First-principles data

| formula | space group | functional | remark | result |
|---|---|---|---|---|
| Ir2RhPt | I-4m2 | SevenNet-0 (machine-learned potential) | - | elastic constant C44 99.36 GPa; Poisson's ratio (Hill average) 0.393; longitudinal speed of sound in a polycrystal 4.325 km/s; transverse speed of sound in a polycrystal 1.817 km/s; elastic Debye temperature 249.5 K |
| SrAuZn2Sn | I4mm | PET-MAD-S 1.6 (machine-learned potential) | - | elastic constant C44 19.43 GPa; Poisson's ratio (Hill average) 0.358; longitudinal speed of sound in a polycrystal 3.330 km/s; transverse speed of sound in a polycrystal 1.565 km/s; elastic Debye temperature 184.9 K |
| Ag5ScSi | P4/mmm | PET-MAD-S 1.6 (machine-learned potential) | doubtful: it relaxed to a cell whose proportions differ from the given one's by over 8% | elastic constant C44 15.53 GPa; Poisson's ratio (Hill average) 0.403; longitudinal speed of sound in a polycrystal 3.616 km/s; transverse speed of sound in a polycrystal 1.461 km/s; elastic Debye temperature 186.2 K |
| WVHf | P4/nmm | MACE-MPA-0 (machine-learned potential) | - | elastic constant C44 29.61 GPa; Poisson's ratio (Hill average) 0.384; longitudinal speed of sound in a polycrystal 4.016 km/s; transverse speed of sound in a polycrystal 1.741 km/s; elastic Debye temperature 227.0 K |
| Ni2RhLu3 | P4/mmm | SevenNet-l3i5 (machine-learned potential) | - | elastic constant C44 20.43 GPa; Poisson's ratio (Hill average) 0.381; longitudinal speed of sound in a polycrystal 3.479 km/s; transverse speed of sound in a polycrystal 1.527 km/s; elastic Debye temperature 194.4 K |
| Pb2Ru | I4/mcm | SevenNet-l3i5 (machine-learned potential) | - | elastic constant C44 13.65 GPa; highest zone-centre vibration of the computed cell 161.9 cm⁻¹; Poisson's ratio (Hill average) 0.407; longitudinal speed of sound in a polycrystal 2.896 km/s; transverse speed of sound in a polycrystal 1.144 km/s; elastic Debye temperature 136.5 K |
| Mn4Co4BiSb3 | P-43m | r²SCAN | doubtful | elastic constant C44 57.27 GPa; largest spin moment on one atom 3.886 μB; Poisson's ratio (Hill average) 0.251; longitudinal speed of sound in a polycrystal 4.541 km/s; transverse speed of sound in a polycrystal 2.619 km/s; elastic Debye temperature 336.4 K |
| Cd2SiTe4 | I-42m | MACE-MPA-0+D3(BJ) (machine-learned potential) | - | elastic constant C44 16.49 GPa; Poisson's ratio (Hill average) 0.333; longitudinal speed of sound in a polycrystal 2.763 km/s; transverse speed of sound in a polycrystal 1.381 km/s; elastic Debye temperature 143.2 K |